DFT results

Crystal & Symmetry & Method & Result \\
\hline
copper chromium titanium sulfide (CuCrTiS$_{4}$) & Imma & r2SCAN meta-GGA & 3d orbital population per Cu atom (occupied states) 9.6; Cu 3d-band center vs. E$_{F}$ (occupied states) -2.29 eV; 3d orbital population per Cr atom (occupied states) 4.7; Cr 3d-band center vs. E$_{F}$ (occupied states) -2.64 eV; 3d orbital population per Ti atom (occupied states) 2.6; Ti 3d-band center vs. E$_{F}$ (occupied states) -3.49 eV \\
intermetallic Mn$_{2}$WAl & P4/mmm & r2SCAN meta-GGA & Mn 3d contribution to N(E$_{F}$) in states per eV per Mn atom 0.47; W 5d contribution to N(E$_{F}$) in states per eV per W atom 0.59; Al 3p contribution to N(E$_{F}$) in states per eV per Al atom 0.15 \\
titanium aluminum antimonide (Ti$_{10}$Al$_{3}$Sb$_{3}$) & P-62m & r2SCAN meta-GGA & colour parameter L* 78; redness (a*) 1; color parameter b* 11; CIELAB chroma C* 11 \\
Co4ZnGa11 & P2/m & r2SCAN meta-GGA & C11 230 GPa; C12 78.9 GPa; C13 61.9 GPa; C22 146 GPa; C23 82.6 GPa; C33 219 GPa \\